Computed values

[DD-r2SCAN] alpha-Al₂O₃ in R3̄c, oxygen divacancy (V_{O}–V_{O}), total spin moment of 1 μB in the -1 charge state and 0 μB in the -2 charge state (remark: such values missed their lab check): Franck–Condon shift d_FC in charge state -1, from the geometry of charge state -2 = 1.22 eV, S (q = -1, from the q = -2 geometry) = 25, effective phonon energy at charge -1, -1/-2 configuration coordinate = 39 meV, Franck–Condon shift d_FC in charge state -2, from the geometry of charge state -1 = 1.23 eV, S (q = -2, from the q = -1 geometry) = 24, effective phonon energy at charge -2, -1/-2 configuration coordinate = 41 meV
[ωB97X-D3(BJ)] reactant complex of the gas-phase protolysis Ti(N(CH3)2)2Cl2 + N2H4 → Ti(N(CH3)2)(NH2NH)Cl2 + HN(CH3)2, spin singlet: d(H–N) for the bond formed by the reaction = 3.10 Å, H-N MBO (bond formed on reaction) = 0.00